When an added Au atom in RhSi [Pnma] (kick-out configuration on an Rh site) is calculated with DFT-r2SCAN, the Bader charge on Au is -0.81 e, the local magnetic moment on Au is 0 μB, the relaxation volume is 24.9 Å^3, the closest Au-Si contact is 2.38 Å and the closest Au-Rh contact is 2.60 Å.
We ran r²SCAN+rVV10 on one Au adatom on free-standing monolayer 1H-MoS$_2$ with two S vacancies, one per face at the closest possible separation, under 6% biaxial tensile strain (at its final position after adsorption) and found that its Bader charge of Au is -0.40 e, its Au magnetic moment (Hirshfeld) is 0.02 μB, its N↑ − N↓ is 1 μB and its shortest gold–molybdenum distance is 2.71 Å.
We ran DFT-r2SCAN on Au diffusing by the vacancy mechanism in RhAl [Pm-3m] (substitutional on the Rh site, paired with V_Rh) and found that its Bader charge on Au at the saddle point is -2.01 e, its Au magnetic moment at the saddle point is 0 μB, its relaxation volume at the saddle point is 7.7 Å^3, its minimum Au-Al distance at the transition state is 2.60 Å and its minimum Au-Rh distance at the transition state is 2.94 Å.
We ran DFT-r2SCAN on substitutional Au on the Zr site in amorphous Cu$_{50}$Zr$_{50}$ (unweighted average over sites) (remark: a learned potential made the glass) and found that its Bader charge of Au is -1.20 e, its volume enclosed by the zero-flux surfaces around Au is 23.6 Å^3, its magnetic moment of Au is 0 μB and its distance between Au and the closest atom is 2.70 Å.
We ran DFT-r2SCAN on interstitial Au in amorphous Ru$_{72}$B$_{28}$ (relaxation started from the biggest holes in the network, averaged over sites) (remark: a learned potential made the glass) and found that its Bader charge of Au at its equilibrium site is -0.39 e, its atoms-in-molecules (AIM) volume of Au at its stable site is 16.8 Å^3, its magnetic moment of Au at rest is 0 μB and its d$_{NN}$ of Au at its relaxed site is 2.35 Å.
When Au diffusing by the vacancy mechanism in MoP [P-6m2] (substitutional on the Mo site, paired with V_Mo) is calculated with DFT-r2SCAN (remark: a structure wasn't relaxed in its final electronic state), the QTAIM charge of Au in the ground-state configuration is -0.14 e, the magnetic moment of Au in the lowest-energy state is 0 μB, the relaxation volume in the lowest-energy state is 5.2 Å^3, the nearest gold-phosphorus separation in the lowest-energy state is 2.34 Å and the nearest gold-molybdenum separation in the lowest-energy state is 2.89 Å.
We ran DFT-r2SCAN on Au at the Mo position (AuMo) in Mo$_2$C [Pbcn] and found that its Bader charge on Au is -0.33 e, its local magnetic moment on Au is 0 μB, its relaxation volume is 3.1 Å^3, its closest Au-C contact is 2.22 Å and its closest Au-Mo contact is 2.79 Å.
When interstitial Au in amorphous Ru$_{46}$W$_{28}$N$_{26}$ (relaxation started from the biggest holes in the network, averaged over sites) is calculated with DFT-r2SCAN (remark: a learned potential made the glass), the electrons lost by Au at the lowest-barrier hop's transition state (Bader analysis) is -0.42 e, the Au Bader volume in the transition state for the lowest-barrier migration hop is 19.2 Å^3, the local moment on the Au atom at the top of the lowest migration barrier is 0 μB and the NN distance of Au (saddle point, lowest-barrier hop) is 2.50 Å.